Computed values

compound, symmetry, theory, remark, compression modulus [GPa]
Rh2Co3Ru, P-1, r²SCAN, doubtful, 229
hexagonal lanthanum yttrium oxide, P-6m2, r²SCAN, -, 106
cubic Al3GaSb4, P-43m, r²SCAN, -, 55
tetragonal Y8Ti, I4/mmm, PET-MAD-S 1.6 (machine-learned potential), -, 39